Computed values

## NbCu<sub>4</sub> [I4/m, No. 87]
AM05 results
formation energy: 0.13 eV/atom

## beta′-MoO<sub>3</sub> [P2<sub>1</sub>/c, No. 14], +4.5% shear strain between [010] and [001]
PBEsol results
remark: without LO-TO splitting
highest zone-center phonon: 1017 cm-1
lab value: unstrained MoO3 (Pnma): highest zone-centre phonon = 996 cm⁻¹ (298 K, b_u Mo-O stretch, infrared)

## tetragonal MoO<sub>2</sub>
PBEsol results
remark: doubtful: differences from other cells or methods may come from unequal k-meshes, smearings or other settings
largest spin moment on one atom: 1.200 μB

## MgZnCdSSe2 [Cc]
PET-OMat-S+D3(BJ) (machine-learned potential) results
shear modulus (Hill average): 18.49 GPa
Young's modulus (Hill average): 50.01 GPa
highest zone-centre vibration of the computed cell: 354.1 cm⁻¹
energy of mixing from MgCd2SSe2 and MgZn2SSe2 in the Cmc21 structure: 0.343 meV/atom
Poisson's ratio (Hill average): 0.352
longitudinal speed of sound in a polycrystal: 4.269 km/s